Relaxed structures from a DFT study of these cases:
- Au on Si's site with added H near the interface of SiO2 on Si(001)
- Au on Si's site near the interface of SiO2 on Si(001)

They can include metastable forms and reference structures, such as a clean host or a free molecule. Learned potentials proposed many of the starting structures, and made any amorphous part.

A periodic cell (AuH7O86Si165, charge -2), relaxed in r2SCAN:
259
Lattice="12.1738 0 0 0 12.1738 0 -0.3008 0.1299 29.8115" pbc="T T T"
O 5.977 6.069 0.095
Si 9.361 11.251 0.114
O 3.814 1.393 0.199
Si 2.466 8.951 0.408
Si 2.265 0.926 0.541
O 10.427 10.098 0.477
Si 4.489 5.553 0.644
Si 11.732 7.681 0.636
Si 7.118 10.567 0.633
Si 5.292 1.925 0.699
Si 11.914 3.912 0.732
Si 7.462 6.617 0.677
Si 9.565 3.29 0.896
O 9.877 0.32 0.995
Si 2.325 10.984 1.68
Si 3.522 7.341 1.827
Si 6.116 0.083 1.924
Si 1.122 2.437 1.949
Si 7.206 8.588 1.934
Si 10.914 9.436 1.926
Si 8.418 4.97 2.037
Si 12.107 5.871 1.984
Si 4.826 3.737 2.073
Si 9.666 1.398 2.218
Si 4.174 11.564 3.147
Si 5.328 8.011 3.247
Si 0.519 10.418 3.168
Si 2.923 3.143 3.319
Si 1.769 6.642 3.265
Si 9.045 9.091 3.329
Si 7.81 0.691 3.433
Si 11.587 1.782 3.447
Si 6.648 4.287 3.412
Si 10.254 5.556 3.39
Si 3.548 1.223 4.566
Si 5.995 6.18 4.649
Si 1.127 8.551 4.55
Si 4.748 9.809 4.63
Si 10.883 3.677 4.695
Si 2.369 4.919 4.729
Si 8.442 10.959 4.666
Si -0.045 12.112 4.726
Si 7.21 2.485 4.788
Si 9.657 7.345 4.765
Si 1.783 0.611 6.025
Si 5.336 1.844 6.022
Si 11.526 7.971 6.029
Si 2.931 9.158 5.982
Si 6.59 10.376 6.008
Si 10.261 11.55 6.044
Si 9.07 3.071 6.08
Si 0.525 4.307 6.053
Si 4.205 5.532 6.05
Si 7.804 6.738 6.064
Si 5.988 0.032 7.378
Si 9.669 1.219 7.394
Si 1.146 2.456 7.378
Si 4.778 3.677 7.395
Si 8.436 4.902 7.416
Si -0.068 6.134 7.401
Si 3.565 7.356 7.391
Si 7.195 8.568 7.403
Si 10.883 9.759 7.427
Si 2.36 10.969 7.392
Si 7.823 0.644 8.741
Si 11.489 1.847 8.739
Si 2.953 3.089 8.758
Si 6.608 4.275 8.765
Si 10.272 5.52 8.756
Si 1.754 6.724 8.766
Si 5.39 7.943 8.775
Si 9.03 9.149 8.762
Si 0.537 10.389 8.775
Si 4.181 11.585 8.75
Si -0.066 0.057 10.128
Si 3.557 1.249 10.104
Si 7.235 2.462 10.131
Si 10.903 3.678 10.101
Si 2.366 4.9 10.144
Si 5.982 6.09 10.14
Si 9.627 7.318 10.121
Si 1.128 8.546 10.115
Si 4.786 9.779 10.116
Si 8.439 11.002 10.104
Si 11.465 7.891 11.447
Si 1.747 0.668 11.514
Si 5.383 1.857 11.461
Si 9.068 3.115 11.479
Si 0.535 4.289 11.486
Si 4.169 5.525 11.541
Si 7.818 6.679 11.505
Si 2.981 9.111 11.451
Si 6.62 10.391 11.466
Si 10.265 11.627 11.464
Si 9.693 1.306 12.834
Si -0.002 6.119 12.803
Si 7.224 8.551 12.799
Si 10.85 9.755 12.753
Si 2.34 10.939 12.768
Si 5.994 12.221 12.827
Si 1.191 2.505 12.92
Si 4.777 3.645 12.866
Si 8.436 4.874 12.939
Si 3.518 7.348 12.895
Si 10.378 5.543 14.146
Si 5.394 7.965 14.134
Si 9.023 9.208 14.119
Si 0.491 10.341 14.093
Si 4.152 11.511 14.134
Si 7.826 0.761 14.155
Si 11.502 1.917 14.244
Si 3.054 3.005 14.343
Si 6.562 4.229 14.275
Au 1.775 6.685 14.337
Si 8.363 11.075 15.42
Si -0.099 12.146 15.443
Si 5.985 6.168 15.494
H 0.587 7.021 15.528
Si 9.769 7.432 15.454
Si 4.77 9.735 15.546
Si 3.607 1.073 15.602
Si 10.979 3.77 15.625
Si 7.17 2.411 15.749
Si 2.598 4.85 15.694
Si 0.989 8.677 15.665
Si 7.968 6.603 16.625
Si 10.238 11.485 16.743
Si 1.806 0.103 16.819
Si 6.43 10.912 16.763
Si 8.944 3.581 16.865
Si 2.827 9.375 16.859
Si 5.548 1.044 16.982
Si 0.758 4.321 16.969
Si 11.212 8.589 16.977
O 8.342 5.087 17.137
Si 4.401 5.496 17.093
O 10.572 10.026 17.427
O 2.431 10.874 17.408
O 0.403 5.777 17.639
H 9.975 0.288 17.837
H 5.099 4.443 17.904
O 7.836 7.615 17.911
O 1.258 0.796 18.195
O 3.086 8.409 18.18
O 6.892 10.16 18.174
O 0.967 3.387 18.323
O 9.275 3.124 18.418
O 11.337 7.874 18.451
Si 4.168 7.282 18.648
Si 7.031 8.675 18.808
Si 11.722 6.367 18.854
O 5.542 8.088 19.022
Si 1.573 2.103 19.071
O 10.378 5.505 19.064
Si 4.611 1.36 19.181
O 3.191 2.188 19.261
Si 9.691 4.153 19.599
O 4.359 12.038 19.822
O 3.718 6.72 20.148
O 5.617 2.155 20.192
O 0.448 6.353 20.187
O 7.849 8.816 20.204
O 0.8 1.93 20.497
O 10.767 3.406 20.522
O 8.406 4.603 20.454
H 2.154 11.001 20.57
O 6.077 5.721 20.81
Si 3.478 11.395 21.038
O 7.996 1.476 21.08
H 2.426 7.964 21.111
O 8.712 11.15 21.139
O 10.588 0.865 21.164
Si 11.545 2.186 21.197
Si 4.707 6.358 21.387
Si 6.543 2.037 21.504
Si 7.274 4.916 21.529
Si 8.128 9.693 21.524
Si 9.101 0.446 21.652
Si 0.565 6.939 21.672
O 4.221 10.105 21.683
O 1.764 8.012 21.811
O 6.721 3.516 22.142
O 11.352 7.656 22.078
O 3.338 0.341 22.21
O 5.068 7.693 22.22
O 4.01 5.241 22.332
O 6.736 9.809 22.331
O 9.21 9.034 22.514
O 5.857 1.073 22.63
O 0.78 5.66 22.648
Si 5.243 9.256 22.584
O 11.78 2.637 22.741
O 7.785 5.836 22.769
Si 4.332 1.13 23.199
O 3.892 2.68 23.181
O 9.981 4.574 23.213
Si 10.402 8.239 23.225
O 9.01 0.542 23.273
Si 3.881 4.23 23.583
Si 11.006 3.506 23.86
Si 8.961 5.652 23.861
O 9.745 7.041 24.11
Si 1.079 5.298 24.181
O 11.286 9.158 24.235
O 4.983 9.433 24.189
O 2.464 4.502 24.303
O 11.285 0.232 24.466
Si 9.837 0.937 24.591
O 4.245 0.448 24.678
O 5.047 4.505 24.685
O 10.094 2.523 24.763
O -0.085 4.314 24.751
O 1.134 6.664 25.032
O 1.69 11.993 24.961
O 4.802 7.05 25.13
O 8.392 5.114 25.268
Si 5.432 8.506 25.442
O 7.06 8.491 25.6
Si 0.214 12.16 25.607
Si 11.176 9.382 25.843
Si 3.084 12.275 25.752
O 9.055 0.445 25.895
Si 4.945 5.618 25.856
O 9.584 9.429 26.106
O -0.247 10.755 26.31
Si 1.117 7.376 26.478
O 2.26 8.522 26.495
O 0.312 1.323 26.56
O 11.864 8.138 26.642
Si 8.065 9.263 26.619
O 2.907 1.394 26.722
Si 7.75 5.076 26.742
O 6.28 5.746 26.747
O 3.307 11.004 26.722
O 3.676 5.256 26.769
O 7.445 10.75 26.808
O 4.817 8.975 26.872
O 7.456 3.552 27.18
Si 8.27 12.092 27.183
Si 3.323 9.478 27.252
Si 1.558 1.929 27.454
O 1.752 3.55 27.608
O 1.384 6.208 27.59
O 7.264 1.036 27.754
Si 2.477 5.007 27.814
O 8.731 5.877 27.758
O 8.159 8.468 28.02
Si 7.283 2.518 28.403
O 9.317 11.72 28.355
Si 8.735 7.152 28.797
O 3.019 9.381 28.838
O 1.272 1.209 28.877
H -0.166 4.28 29.132
O 5.888 2.615 29.234
H 6.039 10.483 29.194
O 8.561 2.799 29.342
O 3.159 5.154 29.275
O 10.267 7.43 29.316
O 0.671 8.459 29.806

A periodic cell (AuH7O86Si165, charge -1, net moment 1 μB), relaxed in r2SCAN:
259
Lattice="12.1738 0 0 0 12.1738 0 -0.3008 0.1299 29.8115" pbc="T T T"
O 5.978 6.071 0.096
Si 9.364 11.249 0.111
O 3.815 1.392 0.201
Si 2.468 8.95 0.405
Si 2.265 0.925 0.536
O 10.425 10.092 0.475
Si 4.49 5.554 0.641
Si 11.735 7.678 0.633
Si 7.119 10.566 0.627
Si 5.292 1.924 0.695
Si 11.914 3.912 0.727
Si 7.464 6.618 0.672
Si 9.566 3.288 0.89
O 9.882 0.311 1.001
Si 2.326 10.984 1.676
Si 3.524 7.341 1.825
Si 6.117 0.081 1.919
Si 1.123 2.437 1.943
Si 7.207 8.588 1.93
Si 10.914 9.433 1.922
Si 8.42 4.968 2.032
Si 12.109 5.869 1.981
Si 4.828 3.737 2.069
Si 9.667 1.397 2.214
Si 4.175 11.564 3.141
Si 5.33 8.011 3.243
Si 0.52 10.417 3.162
Si 2.924 3.144 3.313
Si 1.77 6.642 3.261
Si 9.045 9.092 3.327
Si 7.809 0.691 3.427
Si 11.589 1.783 3.441
Si 6.65 4.287 3.408
Si 10.254 5.556 3.385
Si 1.128 8.551 4.544
Si 3.55 1.223 4.558
Si 5.997 6.179 4.643
Si 4.75 9.809 4.625
Si 10.885 3.677 4.687
Si 2.37 4.918 4.725
Si 8.442 10.962 4.662
Si -0.045 12.111 4.718
Si 7.212 2.484 4.783
Si 9.656 7.345 4.76
Si 1.784 0.612 6.012
Si 5.337 1.842 6.014
Si 0.524 4.306 6.046
Si 4.207 5.529 6.044
Si 11.525 7.973 6.021
Si 2.933 9.158 5.976
Si 6.59 10.379 6.004
Si 10.26 11.555 6.037
Si 9.075 3.068 6.071
Si 7.804 6.738 6.059
Si 5.989 0.034 7.376
Si 9.67 1.222 7.393
Si 1.145 2.453 7.366
Si 4.781 3.674 7.386
Si 8.441 4.898 7.403
Si -0.071 6.135 7.392
Si 3.568 7.353 7.383
Si 7.193 8.569 7.396
Si 10.879 9.762 7.415
Si 2.362 10.973 7.379
Si 7.823 0.647 8.741
Si 11.493 1.849 8.736
Si 2.955 3.077 8.742
Si 6.619 4.265 8.75
Si 10.272 5.522 8.75
Si 4.178 11.586 8.744
Si 1.754 6.721 8.752
Si 5.39 7.939 8.771
Si 9.027 9.157 8.752
Si 0.533 10.404 8.754
Si -0.068 0.06 10.127
Si 3.556 1.247 10.102
Si 7.24 2.466 10.133
Si 10.903 3.681 10.097
Si 2.37 4.889 10.119
Si 6.005 6.081 10.118
Si 9.612 7.322 10.107
Si 1.12 8.557 10.08
Si 4.784 9.778 10.109
Si 8.432 11.002 10.102
Si 11.448 7.941 11.41
Si 2.953 9.129 11.428
Si 1.745 0.669 11.514
Si 5.385 1.853 11.456
Si 9.078 3.123 11.484
Si 0.55 4.281 11.475
Si 4.193 5.484 11.497
Si 7.819 6.681 11.513
Si 6.609 10.389 11.466
Si 10.255 11.641 11.459
Si -0.01 6.161 12.728
Si 9.693 1.313 12.839
Si 3.539 7.325 12.79
Si 7.181 8.542 12.805
Si 10.812 9.766 12.75
Si 2.325 10.937 12.776
Si 5.988 12.218 12.823
Si 1.199 2.503 12.933
Si 4.802 3.639 12.869
Si 8.482 4.893 12.948
Si 7.817 0.765 14.149
Si 8.989 9.206 14.125
Si 0.457 10.342 14.088
Si 4.147 11.499 14.13
Si 10.432 5.58 14.191
Au 1.881 6.352 14.173
Si 5.345 7.94 14.157
Si 11.505 1.913 14.256
Si 6.593 4.228 14.279
Si 3.079 2.987 14.352
H 0.737 7.315 15.387
Si 8.341 11.081 15.414
Si 5.985 6.151 15.5
Si 9.759 7.46 15.482
Si -0.123 12.133 15.469
Si 3.609 1.05 15.604
Si 10.992 3.769 15.646
Si 4.755 9.733 15.554
Si 7.172 2.404 15.754
Si 2.668 4.785 15.788
Si 0.863 8.777 15.785
Si 7.959 6.604 16.636
Si 1.797 0.108 16.823
Si 6.423 10.913 16.772
Si 10.184 11.512 16.771
Si 8.941 3.58 16.874
Si 2.823 9.366 16.875
Si 5.542 1.044 16.994
Si 0.751 4.352 17.003
O 8.333 5.085 17.13
Si 11.103 8.642 17.08
Si 4.456 5.489 17.151
O 2.399 10.863 17.406
O 10.451 10.069 17.526
O 0.389 5.833 17.616
H 9.919 0.365 17.815
O 7.819 7.612 17.92
H 5.153 4.436 17.958
O 1.258 0.833 18.182
O 3.08 8.389 18.18
O 6.898 10.162 18.173
O 9.263 3.117 18.422
O 0.962 3.427 18.357
O 11.276 7.884 18.517
Si 4.177 7.288 18.681
Si 7.034 8.684 18.823
Si 11.708 6.373 18.867
O 10.384 5.478 19.042
O 5.537 8.114 19.036
Si 1.573 2.126 19.084
Si 4.603 1.363 19.195
O 3.191 2.209 19.256
Si 9.688 4.143 19.608
O 4.334 12.04 19.816
O 5.62 2.149 20.195
O 0.446 6.343 20.188
O 3.719 6.723 20.167
O 7.858 8.821 20.208
O 0.802 1.931 20.503
O 10.766 3.398 20.523
O 8.405 4.611 20.451
H 2.145 10.998 20.586
O 6.077 5.724 20.814
Si 3.471 11.395 21.05
O 8.001 1.479 21.078
H 2.43 7.953 21.127
O 8.714 11.153 21.138
O 10.593 0.862 21.166
Si 11.546 2.183 21.209
Si 4.712 6.358 21.41
Si 6.549 2.035 21.51
Si 7.275 4.918 21.534
Si 8.134 9.698 21.534
Si 9.104 0.447 21.658
Si 0.561 6.933 21.677
O 4.225 10.107 21.683
O 1.748 8.019 21.806
O 6.723 3.517 22.14
O 11.343 7.643 22.075
O 3.341 0.348 22.213
O 5.072 7.699 22.228
O 4.013 5.241 22.346
O 6.739 9.812 22.332
O 9.216 9.038 22.52
O 5.861 1.071 22.631
O 0.787 5.655 22.649
Si 5.246 9.262 22.594
O 11.781 2.64 22.747
O 7.787 5.839 22.77
Si 4.338 1.131 23.207
O 3.9 2.681 23.185
O 9.981 4.576 23.213
Si 10.405 8.236 23.23
O 9.01 0.545 23.275
Si 3.883 4.227 23.598
Si 11.004 3.509 23.867
Si 8.962 5.654 23.865
O 9.744 7.042 24.115
Si 1.081 5.298 24.187
O 11.296 9.153 24.234
O 4.985 9.438 24.195
O 2.463 4.496 24.312
O 11.287 0.235 24.464
Si 9.839 0.938 24.595
O 4.25 0.445 24.682
O 5.05 4.504 24.696
O 10.093 2.525 24.766
O -0.087 4.319 24.756
O 1.138 6.666 25.032
O 1.694 11.995 24.959
O 4.808 7.052 25.131
O 8.389 5.113 25.268
Si 5.436 8.508 25.446
O 7.064 8.491 25.599
Si 0.218 12.162 25.604
Si 11.182 9.383 25.841
Si 3.086 12.274 25.755
O 9.055 0.445 25.896
Si 4.949 5.622 25.864
O 9.588 9.432 26.099
O -0.242 10.757 26.307
Si 1.119 7.376 26.48
O 2.264 8.521 26.498
O 0.314 1.326 26.557
O 11.866 8.139 26.643
Si 8.071 9.262 26.616
O 2.91 1.395 26.723
Si 7.751 5.074 26.744
O 3.308 11.004 26.726
O 3.678 5.263 26.774
O 6.284 5.75 26.755
O 7.448 10.748 26.811
O 4.821 8.975 26.876
O 7.455 3.55 27.178
Si 8.27 12.091 27.183
Si 3.326 9.478 27.253
Si 1.559 1.93 27.451
O 1.754 3.551 27.609
O 1.382 6.209 27.592
O 7.263 1.032 27.757
Si 2.476 5.009 27.815
O 8.736 5.87 27.76
O 8.168 8.466 28.017
Si 7.282 2.515 28.4
O 9.32 11.723 28.355
Si 8.74 7.15 28.792
O 3.023 9.381 28.841
O 1.271 1.21 28.875
H -0.163 4.283 29.129
O 5.889 2.616 29.235
H 6.038 10.48 29.191
O 8.561 2.796 29.341
O 3.156 5.154 29.279
O 10.271 7.424 29.317
O 0.673 8.457 29.808

A periodic cell (AuH7O86Si165), relaxed in r2SCAN:
259
Lattice="12.1738 0 0 0 12.1738 0 -0.3008 0.1299 29.8115" pbc="T T T"
O 0.975 8.327 -0.001
O 5.978 6.072 0.099
Si 9.366 11.249 0.107
O 3.815 1.391 0.204
Si 2.47 8.95 0.402
Si 2.265 0.926 0.532
O 10.422 10.086 0.472
Si 4.49 5.554 0.638
Si 11.736 7.677 0.629
Si 7.12 10.565 0.622
Si 5.293 1.924 0.691
Si 11.913 3.912 0.723
Si 7.466 6.617 0.668
Si 9.566 3.285 0.886
O 9.888 0.303 1.008
Si 2.325 10.985 1.673
Si 3.524 7.341 1.823
Si 6.117 0.08 1.913
Si 1.121 2.437 1.939
Si 7.207 8.589 1.927
Si 10.912 9.431 1.918
Si 8.419 4.966 2.029
Si 12.109 5.868 1.98
Si 4.828 3.737 2.066
Si 9.667 1.396 2.21
Si 4.175 11.563 3.135
Si 5.331 8.011 3.238
Si 0.518 10.418 3.156
Si 2.923 3.144 3.307
Si 1.77 6.642 3.257
Si 9.043 9.094 3.325
Si 7.807 0.69 3.422
Si 11.588 1.784 3.438
Si 6.65 4.285 3.405
Si 10.252 5.556 3.381
Si 1.127 8.551 4.538
Si 3.549 1.224 4.55
Si 5.996 6.179 4.638
Si 4.749 9.81 4.619
Si 10.882 3.677 4.684
Si 2.368 4.918 4.719
Si 8.439 10.964 4.66
Si -0.048 12.111 4.711
Si 7.21 2.48 4.78
Si 9.653 7.345 4.755
Si 1.782 0.612 6
Si 5.335 1.836 6.01
Si 0.522 4.306 6.04
Si 4.207 5.527 6.036
Si 11.522 7.975 6.014
Si 2.931 9.158 5.968
Si 6.586 10.38 6
Si 10.257 11.561 6.034
Si 9.072 3.067 6.068
Si 7.802 6.737 6.056
Si 9.669 1.226 7.396
Si 1.141 2.45 7.355
Si 4.781 3.671 7.377
Si 8.438 4.897 7.399
Si -0.075 6.136 7.383
Si 3.568 7.352 7.373
Si 7.19 8.57 7.391
Si 10.873 9.766 7.406
Si 2.36 10.976 7.367
Si 5.984 12.204 7.378
Si 7.82 0.646 8.739
Si 11.496 1.856 8.737
Si 2.956 3.062 8.725
Si 6.617 4.258 8.744
Si 10.27 5.524 8.744
Si 1.752 6.721 8.739
Si 9.02 9.165 8.746
Si 0.526 10.419 8.736
Si 4.168 11.579 8.743
Si 5.387 7.936 8.766
Si 1.109 8.567 10.048
Si -0.073 0.063 10.126
Si 3.555 1.243 10.101
Si 7.243 2.465 10.132
Si 10.907 3.693 10.098
Si 2.374 4.878 10.089
Si 6.013 6.078 10.11
Si 9.597 7.324 10.094
Si 4.775 9.767 10.109
Si 8.422 11 10.103
Si 11.434 7.978 11.382
Si 2.918 9.132 11.421
Si 1.742 0.669 11.513
Si 5.39 1.844 11.452
Si 9.088 3.121 11.482
Si 0.574 4.286 11.473
Si 4.199 5.444 11.474
Si 7.818 6.68 11.518
Si 6.593 10.384 11.469
Si 10.245 11.648 11.456
Si 0.023 6.213 12.677
Si 3.51 7.284 12.734
Si 10.777 9.772 12.75
Si 9.693 1.316 12.843
Si 7.13 8.526 12.804
Si 2.304 10.935 12.785
Si 5.98 12.213 12.827
Si 1.21 2.506 12.939
Si 4.831 3.629 12.873
Si 8.528 4.9 12.943
Si 7.815 0.762 14.148
Si 8.95 9.196 14.128
Si 0.425 10.343 14.093
Si 4.133 11.499 14.133
Si 10.49 5.61 14.218
Au 1.879 6.372 14.198
Si 5.285 7.912 14.186
Si 11.509 1.917 14.258
Si 6.63 4.228 14.286
Si 3.1 2.984 14.358
H 0.696 7.318 15.4
Si 8.331 11.076 15.414
Si 5.986 6.137 15.511
Si 9.755 7.472 15.49
Si -0.137 12.138 15.48
Si 3.606 1.044 15.619
Si 4.738 9.737 15.562
Si 10.999 3.77 15.658
Si 7.18 2.394 15.761
Si 2.701 4.79 15.798
Si 0.837 8.781 15.793
Si 7.959 6.605 16.648
Si 1.784 0.104 16.834
Si 6.418 10.912 16.777
Si 10.165 11.52 16.779
Si 8.94 3.579 16.885
Si 2.813 9.354 16.883
Si 5.542 1.04 17.004
Si 0.753 4.368 17.012
O 8.325 5.083 17.127
Si 11.086 8.654 17.103
Si 4.474 5.483 17.18
O 2.362 10.845 17.404
O 10.44 10.082 17.542
O 0.397 5.848 17.618
H 9.888 0.379 17.812
O 7.821 7.618 17.923
H 5.144 4.403 17.968
O 1.254 0.836 18.188
O 3.071 8.37 18.176
O 6.899 10.164 18.171
O 0.997 3.432 18.341
O 9.268 3.118 18.425
O 11.268 7.887 18.527
Si 4.177 7.287 18.701
Si 7.035 8.689 18.833
Si 11.71 6.376 18.878
O 10.389 5.473 19.024
O 5.535 8.122 19.026
Si 1.583 2.128 19.09
Si 4.609 1.354 19.209
O 3.201 2.205 19.252
Si 9.693 4.145 19.614
O 4.332 12.029 19.812
O 5.629 2.142 20.197
O 0.449 6.345 20.192
O 3.723 6.725 20.18
O 7.858 8.825 20.213
O 8.409 4.622 20.447
O 0.809 1.947 20.503
O 10.779 3.406 20.52
H 2.146 10.999 20.593
O 6.078 5.722 20.812
O 8.009 1.478 21.074
H 2.438 7.958 21.148
O 8.726 11.153 21.136
Si 3.473 11.391 21.059
O 10.601 0.868 21.159
Si 11.551 2.189 21.215
Si 4.72 6.357 21.425
Si 6.559 2.032 21.515
Si 7.28 4.921 21.536
Si 8.139 9.703 21.542
Si 9.114 0.449 21.657
Si 0.562 6.936 21.687
O 4.226 10.101 21.685
O 1.741 8.03 21.811
O 6.733 3.517 22.136
O 11.339 7.639 22.075
O 3.352 0.351 22.211
O 5.086 7.702 22.229
O 6.74 9.824 22.331
O 4.019 5.242 22.356
O 9.216 9.036 22.523
O 5.871 1.069 22.634
Si 5.252 9.265 22.601
O 0.794 5.656 22.652
O 11.783 2.644 22.75
O 7.79 5.843 22.768
Si 4.347 1.131 23.212
O 3.912 2.681 23.183
O 9.98 4.574 23.214
Si 10.407 8.236 23.235
O 9.018 0.549 23.272
Si 3.887 4.224 23.607
Si 11.004 3.511 23.873
Si 8.963 5.654 23.867
O 9.746 7.041 24.118
Si 1.085 5.297 24.192
O 11.301 9.152 24.234
O 4.99 9.438 24.2
O 2.464 4.489 24.314
O 11.291 0.235 24.463
Si 9.843 0.938 24.597
O 4.256 0.444 24.684
O 5.053 4.502 24.703
O 10.095 2.524 24.77
O -0.087 4.323 24.759
O 1.147 6.666 25.033
O 1.7 11.994 24.959
O 4.814 7.05 25.131
O 8.386 5.113 25.267
Si 5.441 8.505 25.451
O 7.069 8.488 25.599
Si 0.223 12.161 25.603
Si 11.186 9.383 25.842
Si 3.091 12.274 25.757
O 9.055 0.442 25.893
Si 4.952 5.622 25.87
O 9.592 9.432 26.099
O -0.238 10.757 26.307
Si 1.122 7.377 26.482
O 2.267 8.521 26.502
O 0.317 1.326 26.555
O 11.869 8.139 26.644
Si 8.076 9.261 26.616
O 2.914 1.395 26.725
Si 7.751 5.072 26.744
O 3.314 11.004 26.727
O 3.678 5.267 26.777
O 6.285 5.749 26.763
O 7.451 10.745 26.815
O 4.826 8.972 26.88
O 7.457 3.547 27.176
Si 8.271 12.09 27.181
Si 3.33 9.478 27.253
Si 1.561 1.931 27.448
O 1.755 3.551 27.61
O 1.381 6.21 27.596
O 7.261 1.029 27.757
Si 2.476 5.01 27.814
O 8.739 5.865 27.761
O 8.174 8.464 28.017
Si 7.282 2.512 28.396
O 9.323 11.727 28.354
Si 8.743 7.147 28.788
O 3.027 9.382 28.843
O 1.271 1.212 28.874
H -0.161 4.285 29.126
O 5.89 2.616 29.235
H 6.034 10.477 29.189
O 8.56 2.791 29.341
O 3.155 5.153 29.281
O 10.273 7.419 29.319
